Computed values

Mg₃Au (P6₃/mmc), under -0.8% of biaxial strain in the (0001) plane by PBE -> DOS within ~0.4 eV of E_F 0.301 states/eV per atom
Hf₅NbC₆ (P-3m1), Ta at the Nb position, 1 in 4 by r²SCAN -> substitution energy -0.20 eV
PdNi₂(100) (Immm), 5.3 Å film by PBE -> workfunction 4.56 eV
TiNiGe2 (Pmn21), (100) surface, 5.8 Å film by PBE (remark: doubtful: it includes the strain energy of another functional's geometry) -> surface energy per unit area 1.00 J/m2